First-principles data

W on Ga's site with added H near the interface of amorphous HfO2 on amorphous InGaZnO4, 2.8 Å into the amorphous InGaZnO4 from interface 1
functional: HSE06
remark: one site in one model; includes a wider rearrangement of the stack; an unsure charge correction; not checked against measurements
Eb (positive if bound) vs. interstitial H 5.8 Å into amorphous InGaZnO4, EF at the valence band maximum of amorphous InGaZnO4: 0.51 eV
binding energy of H relative to interstitial H at 5.8 Å into the amorphous InGaZnO4, positive for bound, EF at the a-InGaZnO4 CBM: 0.51 eV